{"compound": "hexagonal Rb4CuPBr3", "space_group": "P-6m2, hexagonal", "method": "PET-OMat-S (machine-learned potential)", "second-order elastic constant C44 [GPa]": 4.38}